DFT results

Calculations on a free-standing (001) slab of monoclinic (P21/c) HfO<sub>2</sub> with 6 cation layers (with 1 × (O added as a peroxide) on each face per 26 Å² cell) with r2SCAN+rVV10 (remark: not checked against measurements) yield a bond length averaged over cation layer 1 as counted from each of the two surfaces of 2.092 Å, a bond length averaged over cation layer 2 as counted from each of the two surfaces of 2.126 Å and a bond length averaged over cation layer 3 as counted from each of the two surfaces of 2.125 Å.

With r2SCAN+rVV10, we obtain for a free-standing (111) slab of monoclinic (P21/c) ZrO<sub>2</sub> with 5 cation layers (with 4 × (O replaced by NH) on each face per 49 Å² cell) (remark: not checked against measurements) a bond length averaged over cation layer 1 as counted from each of the two surfaces of 2.155 Å, a bond length averaged over cation layer 2 as counted from each of the two surfaces of 2.145 Å and a bond length averaged over cation layer 3 as counted from each of the two surfaces of 2.141 Å.

Calculations on a free-standing (-111) slab of monoclinic (P21/c) Hf<sub>0.5</sub>Zr<sub>0.5</sub>O<sub>2</sub> with 5 cation layers (Hf and Zr in alternate planes, with 3 HCl taken up on each face per 44 Å² cell) with r2SCAN+rVV10 (remark: not checked against measurements) yield a bond length averaged over cation layer 1 as counted from each of the two surfaces of 2.175 Å, a bond length averaged over cation layer 2 as counted from each of the two surfaces of 2.131 Å and a bond length averaged over cation layer 3 as counted from each of the two surfaces of 2.133 Å.